{"formula": "BiSbSe₃", "case": "neutral Bi monovacancy in a sheet, 35-atom cell, from the pure elements", "xc": "DFT-PBEsol", "formation energy E_f [eV]": 3.0}
{"formula": "Al₂RhRu", "sg": "#123", "xc": "DFT-PBEsol", "remark": "doubtful", "DOS within ~0.4 eV of EF [states/eV per atom]": 0.407}
{"formula": "CaSiTe₃", "sg": "#160", "case": "2D slab, 1 layer", "xc": "r²SCAN+rVV10", "remark": "doubtful: it includes the strain energy of another functional's geometry", "formation enthalpy [eV atom⁻¹]": -0.4}
{"formula": "Al₇Cu(010) slab", "sg": "#65", "case": "11.5 Å film", "xc": "DFT-PBE", "mean nearest-neighbour (NN) spacing [Å]": 2.712, "slab thickness between the outermost nuclei [Å]": 11.22, "smallest interatomic separation [Å]": 2.663}